Computed values

transfer of one hydrogen atom from CH$_3$CH$_2$OH* to the surface, leaving CH$_3$CHOH*, on Ru(0001) initially covered with 1.9 Cp rings/nm², surface cell area 1.59 nm² by rev-vdW-DF2 (remark: this method missed its lab check on clean surfaces' barriers; the clean surface's cell may differ in width) → change in apparent activation energy relative to the clean surface, both measured from the gas phase 0.23 eV
the reaction CH3CH2OH* → CH3CH2O* + H* on Ir(111) precovered with 1.9 (MeCp) per nm², 1.61 nm² cell by optB88-vdW//rev-vdW-DF2 (remark: the same calculation in rev-vdW-DF2 missed its lab check on clean surfaces' barriers; it binds differently on the clean surface; the clean surface's cell may differ in width) → change in apparent activation energy relative to the clean surface, both measured from the gas phase 0.00 eV
decomposition of adsorbed CH$_3$OH to adsorbed CH$_3$ and adsorbed OH on Mo(110) with 8.9 preadsorbed Cl atoms per nm², surface cell area 1.12 nm² by optB88-vdW//rev-vdW-DF2 (remark: the same calculation in rev-vdW-DF2 missed its lab check on clean surfaces' barriers; the layer rearranges into a higher form than its reference, and a lower one may exist; it binds differently on the clean surface) → change in apparent activation energy relative to the clean surface, both measured from the gas phase 1.19 eV
H$_2$O$_2$(ad) → 2 OH(ad) on Rh(111) (PF$_3$ precoverage: 3.0 nm⁻²), surface cell area 1.01 nm² by r2SCAN+rVV10//rev-vdW-DF2 (remark: the same calculation in rev-vdW-DF2 missed its lab check on clean surfaces' barriers; the slab's lower magnetic state isn't used; the clean surface's value is doubtful) → change in apparent activation energy relative to the clean surface, both measured from the gas phase 0.00 eV